We ran r2SCAN on EuLiAs (space group P-62m) and found that its E_f is -1.20 eV atom⁻¹.

When CrAlCu2O4 (space group P-3m1) is calculated with r2SCAN+U, the E_f is -2.04 eV atom⁻¹.